First-principles data

Task: estimate the PET-OMat-S (machine-learned potential) result for cubic silver oxide.
Answer: lowest zone-centre optic mode frequency (negative when imaginary) 29.78 cm-1

Q: What does revPBE give for L12 Pd3Fe (Pm-3m)?
A: The net spin moment is 1.06 μB/atom.
In the lab, it shows a saturation moment per atom of 1.06 μB (Cu3Au type, 300 K).